DFT results

ordered Ga0.2Al0.8As (space group I-4), (100) facet, 18.0 Å slab / PBE / computed smallest direct gap 0.708 eV
Pt2GeSi (space group Pmn21), (100) surface, 9.1 Å film / PBEsol / mean distance to the nearest neighbour 2.412 Å / distance between the film's outermost nuclei 7.609 Å / shortest distance between two atoms 2.333 Å